Computed values

Crystal  Symmetry  Case  Method  Remark  Result
polar orthorhombic (Pca21) Hf0.5Zr0.5O2 with Al on 6.25% of the cation sites and compensating vacancies on 1.56% of the O sites  -  (001) film at +2% biaxial strain, one quasi-random Hf15Zr15Al2O63 cell  DFT-PBEsol  not checked against measurements  mean static dielectric constant at fixed strain 28.5; out-of-plane static dielectric constant at fixed strain 30.7; average high-frequency dielectric constant ε∞ 5.19; static relative permittivity εr along the long axis a at constant strain 22.3; ε22^S (static) 32.5; εcc(0) at fixed strain, c being the polar axis 30.7
the gas-phase dissociative ionization e⁻ + ZrOBr2 → ZrOBr⁺ + Br + 2 e⁻  -  -  PBE0-D3(BJ)//ωB97X-D3(BJ)  not checked against measurements  thermochemical threshold at 0 K 11.53 eV
α-cristobalite SiO2(101) with 4.9 F per nm²  -  etch step (*O)SiF3 + F(g) → *O• + SiF4(g) (F• breaking the last Si-O back bond, from the Si side; once the site has reacted with 2 HF), 1.63 nm² cell  r2SCAN+rVV10  -  Si-F separation at the saddle point (bond formed in the reaction) 2.04 Å; Si-O separation at the saddle point (bond broken in the reaction) 1.63 Å; lower bound on the imaginary frequency of the first-order saddle point 248 cm⁻¹
diamond-cubic Ge  Fd-3m  Pd on Ge's site  DFT-HSE06  an unsure finite-size correction; this method missed its lab check on levels  PL FWHM (300 K, hole capture, initial charge -1) 0.22 eV